Task: estimate the transition-state theory on optB88-vdW//r2SCAN+rVV10 (no better than guessing on published processes) result for the initial uptake of MoO2Cl2 after the inhibitor 2,2,6,6-tetramethyl-3,5-heptanedione (enol) (100 Pa; a layer with a one-molecule gap in each cell wherever it stays) on clean Mo(110) vs. a-Si3N4 bearing 4.3 NH2/nm² and 4.3 NH/nm² (P_prec = 10 Pa) (remark: r2SCAN+rVV10 missed its lab check on sticking probabilities; first steps on ideal surfaces, not a film's selectivity; one patch of a glass that a learned potential made; the slab has a lower form; this approach missed its lab check on selectivity; uptake on Mo(110) may be too high).
Answer: orders of magnitude by which uptake on Mo(110) is faster than on Si3N4 at 250 °C 2.7, orders of magnitude by which uptake on Mo(110) is faster than on Si3N4 at 400 °C 3.0 and orders of magnitude by which uptake on Mo(110) is faster than on Si3N4 at 550 °C 3.2